amorphous indium gallium zinc oxide with an atomic ratio of In:Ga:Zn = 1:3:2, 36 Ga atoms, defect-free, quenched sample 2 | LAK on r²SCAN geometries (remark: such values missed their lab check; a learned potential made the glass) | mean size of the quadrupole coupling C_Q of ⁷¹Ga (over all): 16.1 MHz | mean size of the quadrupole coupling C_Q of ⁷¹Ga (over the 31 bonded to 4 O): 15.1 MHz | mean size of the quadrupole coupling C_Q of ⁷¹Ga (over the 5 bonded to 5 O): 22.4 MHz
Si0.5Ge0.5(100)-(2×1), with one F on each dimer atom, etch step (*Ge)2GeF2 + HF(g) → (*Ge)GeF3 + *GeH (HF breaking the Ge-Ge back bond; once the site has reacted with 1 F2), 1.22 nm² cell | rev-vdW-DF2//r²SCAN+rVV10 (remark: not checked against measurements; one random arrangement of the alloy) | adsorption energy before reaction (negative if bound): -0.46 eV | reaction energy (from the separated reactants to the product): 0.03 eV